First-principles data

- TiRuPt (Cm): r2SCAN optical reflectivity R at 450 nm 62 %, optical reflectivity R at 550 nm 62 %, optical reflectivity R at 633 nm 60 %, optical reflectivity R at 650 nm 60 %
- ternary skutterudite Rh2Ge3Se3 (R-3): r2SCAN nearest-neighbour Rh–Ge distance 2.39 Å, nearest-neighbour Rh–Se distance 2.50 Å
- Ni7SnAs2 (I4/mmm): r2SCAN bulk resistivity times mean free path along the axis where the product is largest 27.5 ×10⁻¹⁶ Ω m²
- ThRuAsN (P4/nmm): r2SCAN nearest-neighbour Th–N distance 2.35 Å, nearest-neighbour Ru–As distance 2.42 Å
- Hf4PdC2 (Cmcm): r2SCAN nearest-neighbour Hf–C distance 2.27 Å, nearest-neighbour Hf–Pd distance 2.63 Å
- Sr2Au5Al5 (Amm2): r2SCAN theoretical bandgap energy 0.00 eV
- Ce7BBr12 (R-3): r2SCAN+U electron effective mass in the ab plane 3.7 m0, electron effective mass along c 1.4 m0
- DyIr2Si2 (P4/nmm): r2SCAN occupation n_5d per Dy atom 2.1, band center ε_5d − EF of occupied Dy states -3.06 eV, occupation n_5d per Ir atom 8.1, band center ε_5d − EF of occupied Ir states -3.52 eV, occupation n_3p per Si atom 2.8, band center ε_3p − EF of occupied Si states -4.36 eV